Simulation summary

Calculations on cubic FeIr7 in Fm-3m, #225 with vdW-DF2 (remark: not the ground state) yield a net spin moment of 0.46 μB per atom.
Calculations on tetragonal W4AlGe in I422, #97 (fixed Ta4AlGe cell) with LDA yield a N(E) within ~0.2 eV of EF of 0.769 states/eV per atom.
Calculations on triclinic Mn2WCo3Pt3Ni3 in P-1, #2 with r²SCAN yield a net spin moment of 1.16 μB per atom.
With PET-OMAD-S (machine-learned potential), we obtain for rhombohedral LuInS2 in R3m, #160 an incompressibility of 48 GPa.
With r²SCAN, we obtain for trigonal Ga2AlNAs2 in P3m1, #156 an atomic volume of 18.9 A^3/atom.
With PET-OMat-S (machine-learned potential), we obtain for Ga7AlN8 in P3m1 a lattice thermal conductivity (κxx + κyy + κzz)/3 at 300 K of 126.7 W/(m·K), a κL (⊥ c, 300 K) of 148.4 W/(m·K), a κL,c(300 K) of 83.35 W/(m·K) and a directionally averaged lattice thermal conductivity at 300 K without isotope scattering of 146.7 W/(m·K).
With PBEsol+DMFT, we obtain for rhombohedral BaSrLaRuO6 in R3, #146 (remark: not the ground state) a largest lasting magnetic moment of any d shell in the paramagnetic regime of 2.389 μB and a largest instantaneous d-electron local moment of 2.701 μB.
With r²SCAN+D3(BJ), we obtain for NaCl-type CdSe (-1% biaxial strain parallel to (001)) a N(E) within ~0.2 eV of EF of 0.156 states/eV per atom, an average electron speed at the Fermi level of 3.210 10⁵ m/s, an E_strain of 2.381 meV atom⁻¹ and a mean in-plane normal stress in the tension-positive convention of -1.502 GPa.